Compound & Space group & System & Method & Remark & Valence band maximum below the vacuum level [eV] & measured \\
\hline
ordered Zr$_{0.5}$Ti$_{0.5}$O$_{2}$(100) surface & Pmma, No. 51 & 5.8 Å thick film & PBEsol & - & 6.5 & - \\
WSSe & P$\bar{3}$m1, No. 164 & freestanding sheet, 1 monolayer & optB88-vdW & doubtful & 5.2 & - \\
ordered Ga$_{0.5}$Al$_{0.5}$N(11$\bar{2}$0) surface & R3m, No. 160 & 9.5 Å thick film & WC & - & 5.7 & - \\
h-MgO(10$\bar{1}$0) surface & P6$_{3}$/mmc, No. 194 & 18.1 Å thick film & LDA & - & 5.6 & MgO (Fm-3m): ionisation energy = 6.7 eV (MIES) \\
SrMg$_{2}$CO(11$\bar{2}$0) surface & P3m1, No. 156 & 3.7 Å thick film & PBEsol & - & 3.0 & - \\
In4GaP5 & Imm2 & (100) surface, 6.1 Å film & PBEsol & - & 5.2 & - \\
beta-Ga$_{2}$O$_{3}$(100) surface & - & 5.9 Å thick film & HSE06@PBE & - & 8.3 & - \\
Sn$_{2}$GeS$_{2}$Se$_{4}$ & - & neutral S vacancy defect (Vac$_{\mathrm{S}}$) (next to 2 Ge and 1 Sn) in a sheet, 27 atoms/cell & PBEsol & doubtful & 5.4 & - \\